First-principles data

## V$_2$ZnO$_4$ [No. 141], +3% (100) biaxial strain
r²SCAN results
magnetization M: 0.00 μB per atom

## CrLaH$_6$ [No. 166]
r2SCAN+SOC results
remark: not the ground state
largest on-site spin moment: 2.879 μ_B
largest orbital moment magnitude on any atom: 0.017 μ_B

## BiLaO$_2$Te [No. 11]
optPBE-vdW results
volume per atom: 23.8 Å³/atom

## GaHgZnV [No. 139]
r2SCAN+rVV10 results
density of electronic states g(E) within roughly 0.4 eV on either side of the Fermi level: 0.436 states/eV per atom